Task: estimate the the study of doping limits (r2SCAN, against HSE06's band edges) result for CuMgVO4 (Cmcm).
Answer: depth of the n-type pinning level below the bottom of the conduction band 1.43 eV and VBM-referenced Fermi energy at the hole-doping limit 0.17 eV

Task: estimate the the study of doping limits (r2SCAN, against HSE06's band edges) result for barium trisulfide (P-42_1m, No. 113).
Answer: depth of the n-type pinning level below the bottom of the conduction band 0.803 eV and VBM-referenced Fermi energy at the hole-doping limit -0.35 eV

Q: What does the study of doping limits (r2SCAN+rVV10, against HSE06's band edges) give for Ga2AlTe3 (C2/m)?
A: The depth of the n-type pinning level below the bottom of the conduction band is 0.161 eV and the VBM-referenced Fermi energy at the hole-doping limit is -0.36 eV.

Q: What does the study of doping limits (r2SCAN+rVV10, against HSE06's band edges) give for thallium samarium telluride (TlSmTe2) (R-3m, No. 166)?
A: The depth of the n-type pinning level below the bottom of the conduction band is 0.16 eV, the VBM-referenced Fermi energy at the hole-doping limit is -0.87 eV and the lower of the n-type and p-type doping limits is -0.87 eV.

Q: What does the study of doping limits (r2SCAN+rVV10, against HSE06's band edges) give for Ga2S3 (R-3c)?
A: The depth of the n-type pinning level below the bottom of the conduction band is 0.01 eV and the VBM-referenced Fermi energy at the hole-doping limit is 0.50 eV.

Task: estimate the the study of doping limits (r2SCAN+rVV10, against HSE06's band edges) result for Ag2S3Si (Cmc2_1, No. 36).
Answer: depth of the n-type pinning level below the bottom of the conduction band 1.09 eV and VBM-referenced Fermi energy at the hole-doping limit -0.27 eV

Task: estimate the the study of doping limits (r2SCAN, against HSE06's band edges) result for yttrium molybdenum oxide (Y6MoO12) (R-3, No. 148).
Answer: depth of the n-type pinning level below the bottom of the conduction band 0.28 eV and VBM-referenced Fermi energy at the hole-doping limit 1.59 eV

Task: estimate the the study of doping limits (r2SCAN, against HSE06's band edges) result for magnesium mercury zinc sulfide (MgHgZn2S4) (I-42m, No. 121).
Answer: depth of the n-type pinning level below the bottom of the conduction band 0.29 eV and VBM-referenced Fermi energy at the hole-doping limit 0.14 eV

Q: What does the study of doping limits (r2SCAN, against HSE06's band edges) give for Ruddlesden–Popper O7Sr3Ti2?
A: The depth of the n-type pinning level below the bottom of the conduction band is -1.34 eV and the VBM-referenced Fermi energy at the hole-doping limit is 1.29 eV.

Task: estimate the the study of doping limits (r2SCAN+rVV10, against HSE06's band edges) result for potassium indium telluride (KInTe2) (I4/mcm, No. 140).
Answer: depth of the n-type pinning level below the bottom of the conduction band -0.40 eV

Task: estimate the the study of doping limits (r2SCAN+rVV10, against HSE06's band edges) result for Cd3S2Te (Cc, No. 9).
Answer: depth of the n-type pinning level below the bottom of the conduction band -0.631 eV and VBM-referenced Fermi energy at the hole-doping limit -0.06 eV

Task: estimate the the study of doping limits (r2SCAN, against HSE06's band edges) result for B4CaS7 (Pmn2_1, No. 31).
Answer: depth of the n-type pinning level below the bottom of the conduction band 1.63 eV, VBM-referenced Fermi energy at the hole-doping limit 0.52 eV and higher of the two doping limits, each measured into the gap from its band edge 1.63 eV